Q: What does DFT (PBEsol) give for In5AsAlP7 (space group R3m, #160)?
A: The cell volume per atom is 24 Å³/atom.

Task: estimate the BEEF-vdW result for MnAu5 (space group Cmmm, #65) (remark: doubtful: it includes the strain energy of another functional's geometry).
Answer: ΔH_f 0.0 eV per atom

Task: estimate the rVV10 result for C6H2Cl2O4 (space group P21/c, #14) (6 GPa).
Answer: computed energy band gap 0.7 eV

Task: estimate the hybrid DFT (HSE06) result for KOsBr6 (space group R-3m, #166) (1 GPa).
Answer: length of lattice vector a 7.056 Å, unit-cell parameter c 19.19 Å, D_calc 4.268 g cm⁻³, average nearest-neighbor distance 2.637 Å and average of the 12 shortest interatomic distances from the K site 3.952 Å

Task: estimate the rev-vdW-DF2 result for TaNb2S3Se3 (space group P3m1, #156).
Answer: cell volume per atom 20 Å³/atom

Task: estimate the rMS-RPBEl result for In4AlAsSb4 (space group R3m, #160).
Answer: DOS within ~0.2 eV of E_F 0.035 states/eV per atom

Q: What does DFT (PBEsol) give for TiNbCo2Cu (space group Pmc21, #26)?
A: The DOS within ~0.4 eV of E_F is 0.862 states/eV per atom.

Task: estimate the PBEsol0 result for CsK2TlCl4 (space group P2/m, #10) ((010)-plane biaxial strain: +1.5%, cell clamped out of plane).
Answer: computed E_g (direct) 5.688 eV and median optical excitation energy 10.75 eV

Q: What does MACE-MPA-0 (machine-learned potential) give for CaRuO4 (space group I41/amd, #141) (biaxial ε_∥ = -1%, (001) plane)?
A: The cell volume per atom is 15 Å³/atom.

Q: What does rev-vdW-DF2 give for Ga2Se2S (space group R3m)?
A: The softest optical mode frequency at q = 0 (negative if unstable) is 34.87 1/cm.

Q: What does DFT (r2SCAN) give for CuAgIn2S3Te (space group Cm, #8)?
A: The ΔH_f is -0.5 eV per atom.

Q: What does DFT (r2SCAN) give for Sr3Sc2ZrO9 (space group P-3m1)?
A: The cell volume per atom is 14 Å³/atom.

Q: What does hybrid DFT (HSE06) give for Be2Zn5S7 (space group R3m) (+3% biaxial strain in the (0001) plane, other dimensions held)?
A: The computed E_g (direct) is 3.490 eV, the reciprocal of the direction-averaged inverse hole effective mass is 0.591 m0, the elastic strain energy is 18.01 meV/atom and the average in-plane normal stress (+ tensile, − compressive) is 4.921 GPa.

Q: What does GLLB-SC give for Ba2AlGaSn2H2 (space group P3m1, #156) (under uniaxial strain of +1.5% in the [0001] direction)?
A: The electron band mass is 0.06 m0.

Q: What does hybrid DFT (HSE06) give for HfFe5 (space group F-43m, #216) (biaxial ε_∥ = -2%, (001) plane)?
A: The net magnetic moment μ is 2.0 μ_B/atom.

Q: What does DFT (r2SCAN) give for Ge6Se5 (space group C2/m, #12)?
A: The cell volume per atom is 23 Å³/atom.

Task: estimate the MACE-MPA-0 (machine-learned potential) result for Co2NiIrAl4 (space group Pmm2).
Answer: bulk modulus 199 GPa

Task: estimate the HISS result for TaMoRuCo4Rh (space group Amm2) (+3% uniaxial strain along [100]).
Answer: computed energy band gap 0.0 eV

Task: estimate the optB88-vdW result for Pb4GeS2Se3 (space group R-3m, #166).
Answer: ΔH_f -0.6 eV per atom

Q: What does DFT (PBEsol) give for B4AlP3Sb2 (space group Imm2)?
A: The ΔH_f is 0.1 eV per atom.

Task: estimate the DFT (r2SCAN) result for PdSn3 (space group Cmce, #64) (biaxial ε_∥ = +1%, (100) plane).
Answer: DOS within ~0.4 eV of E_F 0.352 states/eV per atom and average in-plane normal stress (+ tensile, − compressive) 1.453 GPa

Q: What does HLE17 give for a two-dimensional crystal of Ge2SeTe (remark: doubtful)?
A: The ionization potential is 5.4 eV.

Q: What does rVV10 give for CdI2-type nickel dioxide (under uniaxial strain of -0.8% in the [1-100] direction) (remark: doubtful: it relaxed to a cell whose proportions differ from the given one's by over 8%)?
A: The cell volume per atom is 10 Å³/atom.

Task: estimate the MACE-MPA-0 (machine-learned potential) result for Lu4Co2Sn5 (space group C2/m, #12).
Answer: Hill shear modulus 36.04 GPa, VRH-averaged elastic modulus E 93.23 GPa, Poisson's ratio (Hill) 0.293, aggregate compressional wave velocity V_P 3.598 km s⁻¹, v_t (polycrystal) 1.946 km s⁻¹ and Debye temperature from elastic constants 229.4 K